Computed values

We ran HSE06 on GaAl4N5 in #71 (pressure: 9 GPa) and found that its calculated lowest direct band-gap energy E_dir is 5.138 eV. We ran LDA on Ta3S2 in #139 and found that its density of states N(E) averaged over approximately EF ± 0.2 eV is 0.515 states/eV per atom. When MgGa2Ge in P4/mmm is calculated with PBEsol (remark: doubtful), the mean Fermi velocity ⟨vF⟩ is 8.943 10⁵ m/s. We ran evGW@r2SCAN on AlBN2 in Pc (+1.5% uniaxial strain along [001]) and found that its calculated band gap Eg is 4.56 eV. When RbScSe2 in R-3m is calculated with PBEsol (remark: without LO-TO splitting), the highest Γ-point phonon frequency is 270 cm-1. When TaS2 in #166 (ε_biax = -2.4% in the (0001) plane, all other strains zero) is calculated with HSE06+D3(BJ), the density of states N(E) averaged over approximately EF ± 0.2 eV is 0.356 states/eV per atom, the mean Fermi velocity ⟨vF⟩ is 7.148 10⁵ m/s, the energy difference ΔE with respect to the unstrained lattice is 16.90 meV/atom and the average in-plane stress (σxx + σyy)/2 (tensile > 0) is -6.358 GPa. When W3ZnCd2Al6 in #69 is calculated with PET-OMat-S (machine-learned potential), the bulk modulus K is 132 GPa. We ran r2SCAN on Ga3AlAs4 in #38 and found that its V/N is 22.8 Å3/atom. We ran PBEsol on Cr2Mn3Al in #123 and found that its calculated band gap Eg is 0.00 eV. We ran HSE06 on BeAg2SnTe3Se in #1 and found that its highest zone-center phonon frequency of the computed cell is 461.7 cm-1 and its mixing energy relative to BeAg2SnSe4 and BeAg2SnTe4 in the I-4 structure is 7.333 meV/atom. We ran PET-OMat-S (machine-learned potential) on InAl2NP2 in #156 (pressure: 16 GPa) and found that its V/N is 16.7 Å3/atom. We ran r2SCAN on TaIrRhIn in #119 (remark: doubtful) and found that its ħω_p,ab is 1.376 eV. We ran rMS-RPBEl on NbPd in #51 and found that its V/N is 16.0 Å3/atom. We ran DD-r2SCANH on Ca6GeO8 in #225 (in the unit cell of Sr6GeO8) and found that its calculated band gap Eg is 4.58 eV. When NaLaTe2 in #166 is calculated with r2SCAN+D3(BJ), the minimum optical phonon frequency ω_min at the Γ point (imaginary modes negative) is 90.39 cm-1, the average ε∞ is 6.435, the direction-averaged n(0) is 2.537 and the birefringence (ne − no) is -0.275. When PoGa2S4 in #87 is calculated with PBEsol, the V/N is 23.4 Å3/atom. When HfPt2B2 in #139 is calculated with HSE06, the calculated band gap Eg is 0.00 eV. We ran r2SCAN on MoRh in #187 and found that its bulk modulus K is 283 GPa. We ran PET-OMat-S (machine-learned potential) on MgTiCuZn in F-43m (at 10 GPa) and found that its V/N is 14.1 Å3/atom. We ran LDA on MnFeNi4Cu2N2 in I4/mmm (remark: not the ground state; doubtful: it includes the strain energy of another functional's geometry) and found that its enthalpy of formation is -0.20 eV atom⁻¹. We ran HSE06 on Fe6SnGe in #123 and found that its magnetic moment per atom is 2.15 μ_B/atom. When Ca3AlGa2Si2NbO14 in #5 (+1% strain along [100], no Poisson relaxation) is calculated with sX-LDA, the calculated lowest direct band-gap energy E_dir is 5.367 eV. When TiV2S4Se2 in #164 is calculated with vdW-DF, the V/N is 21.2 Å3/atom. When MgAl2O4 in #63 is calculated with HSE06 (remark: doubtful: it includes the strain energy of another functional's geometry), the energy difference ΔE with respect to the Fd-3m phase is 106.0 meV/atom.